A15 V3Sb (Pm-3n), r2SCAN structure; r2SCAN with spin–orbit coupling; ρ₀λ figure of merit in the constant-mean-free-path approximation 31.7 ×10⁻¹⁶ Ω m²
gaseous AlH(NH3), name: amminehydridoaluminium; B2GP-PLYP-D3(BJ)//ωB97X-D3(BJ) (remark: not checked against measurements); ionisation energy (vertical) 6.73 eV; adiabatic IP 6.42 eV
a-HfO$_{2}$ with an OH site density of 6.7 sites/nm², reaction Hf(NMe2)4 → HfC8H24N4(H)* (in which the surface's O-H bond parts, with what it took from the surface in brackets; Hf(NMe2)4 = tetrakis(dimethylamido)hafnium) at a full inhibitor layer of butylamine (bound by BuNH2 + OH* → C4H10N* + H2O; 4.2 per nm²), cell footprint 1.19 nm², gas pressure set to 10 Pa; transition-state theory on HSE06-D3(BJ)//r2SCAN+rVV10 (remark: not checked against measurements; an unconfirmed saddle; one patch of a glass that a learned potential made; with estimated vibrations); E$_{a}$(from adsorbed state, 250 °C) in the Arrhenius rate law 1.04 eV; log10 of the rate constant from the adsorbed state in s⁻¹ at 250 °C -0.1; log10 of the one-way (forward) rate per site in s⁻¹ at 250 °C, with no reverse reaction -12.0
amorphous In-Ga oxide (In:Ga = 1:5), Ga atom (bonded to 5 O; 3.92 Å from the defect) at an O vacancy (charge 0; the missing O was bonded to 3 Ga; nearest metals Ga at 1.5 Å, Ga at 1.6 Å, Ga at 2.3 Å, In at 3.1 Å and Ga at 3.4 Å); r2SCAN (remark: not checked against measurements; a learned potential made the glass; with the core hole its sign may differ); initial-state contribution to the Ga 1s binding energy shift from the average over Ga atoms in the defect-free film 0.34 eV; initial-state Ga 1s core-level binding energy shift relative to the same atom in the defect-free structure 0.00 eV
low quartz (silicon dioxide), C at the Si position next to As at the Si position, charge 0, spin 1/2, about C1 symmetry, nucleus: As with 4 O at 1.73 to 1.90 Å, part of the defect and with the most spin; PBEsol on HSE06 geometries (remark: this charge is never the stable one; the isotropic part lacks core polarization; in a test radical the isotropic part was over 25% off the all-electron value); ⁷⁵As isotropic hyperfine coupling constant a$_{iso}$ 3621 MHz; axial hyperfine interaction parameter b for ⁷⁵As (where A∥ = a + 2b) 67.2 MHz
bare ruthenium(0001), reaction CHO2* + H2O → HCOOH + OH* at a full inhibitor layer of HCOOH (bound by HCOOH → CHO2* + ½ H2; 7.6 per nm²), in-plane cell area 1.57 nm²; RPBE//r2SCAN+rVV10 (remark: r2SCAN+rVV10 missed its lab check on layers' densities and losses); transition-state energy relative to the adsorbed state 1.81 eV; transition-state energy relative to the separated reactants 1.93 eV
the hcp Ru(0001) / 2.4 O atoms per nm² / CsCl-type NiAl(110) junction, listed from the bottom up, matched at 13:7 surface cells, strained by up to 1.1%, close-packed rows parallel; LAK + Landauer transport (remark: the same calculation in r2SCAN missed its lab check on sharp joins of pure metals; an idealized interface; a lower structure may exist); RA product 1.36 fΩ m²; mean electron reflectivity seen from the lower Ru 72.5 %; R̄ (incident from the upper NiAl) 54.4 %; area-normalised Landauer conductance, G/A 0.4667 ×10¹⁵ S/m²
isolated K⁰–Mn⁰ atom pair, lowest-energy electronic solution found, classical scattering integral over the repulsive part of the pair potential, energy as E$_{CM}$; scalar-relativistic r2SCAN (remark: not checked against measurements); σ$_{m}$ at 100 eV 3.17 Å²; σ$_{m}$ at 300 eV 1.83 Å²; σ$_{m}$ at 1000 eV 0.960 Å²; σ$_{m}$ at 3000 eV 0.453 Å²